MS0 run on tetragonal Nb₂TaW₅ (space group I4/mmm), neutral Nb vacancy (V_Nb), 32-atom simulation cell finished: average DOS within approximately ±0.4 eV of the Fermi level = 0.614 states/eV per atom
PBEsol run on triclinic Co₃MnPt₃Re₂V₃ (space group P-1) (remark: doubtful: it relaxed to a cell whose proportions differ from the given one's by over 8%) finished: mixing enthalpy with respect to Pmmm VMnCoPt and Pmmm VReCoPt = 8.220 meV per atom, Hill-averaged Poisson ratio = 0.255, longitudinal sound speed in the polycrystalline material = 5.729 km/s, v_t (polycrystal) = 3.287 km/s, Debye temperature from elastic constants = 465.6 K
HSEsol run on trigonal C₂P₂TiV₃(11-20) surface (space group P3m1), film 4.6 angstroms in thickness (remark: doubtful: it includes the strain energy of another functional's geometry) finished: γ_surf = 2.91 J m-2
PET-OMat-S (machine-learned potential) run on CaAgZn4 (space group F-43m), Zr substituting for Ca, 1 in 4 finished: substitution energy = 0.41 eV
PET-MAD-S 1.6 (machine-learned potential) run on tetragonal NbSi₄Ti₄V (space group P4/m) finished: v_t (polycrystal) = 4.712 km/s, Debye temperature from elastic constants = 629.2 K
optB86b-vdW run on monoclinic ordered Zr₀.₅Ti₀.₅Te₂ (space group P2/m) finished: average DOS within approximately ±0.4 eV of the Fermi level = 0.474 states/eV per atom
optB88-vdW run on rhombohedral MoSSe (space group R3m), atomically thin sheet, 4 monolayers (remark: doubtful) finished: CBM effective mass = 0.53 m₀
PET-OMAD-S (machine-learned potential) run on orthorhombic Cu₅Pd₆Ta (space group Cmmm) (remark: without LO-TO splitting) finished: top zone-centre optical mode = 223 1/cm
r2SCAN+SOC run on La2PdCu3Ge4 (space group P-4m2), neutral Pd-on-Cu antisite (5-fold site), 30-atom cell, from the pure elements (remark: doubtful: it includes the strain energy of another functional's geometry) finished: formation energy = -0.81 eV
PBEsol run on SrCu2O2 (space group I41/amd), N substituting for O, 12.5% N finished: net magnetic moment of the simulation cell (spin only) = 0.971 Bohr magnetons, highest spin moment of any atom = 0.226 Bohr magnetons
PBEsol run on matlockite-type CaClF, Se replacing Cl (Se_Cl), +1.2% biaxial strain in the (001) plane, 1/8 doping (remark: doubtful) finished: highest spin moment of any atom = 0.578 Bohr magnetons
r2SCAN run on trigonal CHf₆N (space group P-31c), Zr replacing Hf (Zr_Hf), substituted fraction x = 1/24 finished: average DOS within approximately ±0.4 eV of the Fermi level = 0.674 states/eV per atom